| Compound | Symmetry | Method | Hf 5d orbital occupancy per atom | Mean energy of the filled hafnium 5d states measured from the Fermi level [eV] | Zn 3d orbital occupancy per atom | Mean energy of the filled zinc 3d states measured from the Fermi level [eV] | Ge 4s orbital occupancy per atom | Mean energy of the filled germanium 4s states measured from the Fermi level [eV] |
|---|---|---|---|---|---|---|---|---|
| HfZn₂Ge | No. 123 | r2SCAN meta-GGA | 3.9 | -2.95 | 9.9 | -7.93 | 1.5 | -9.60 |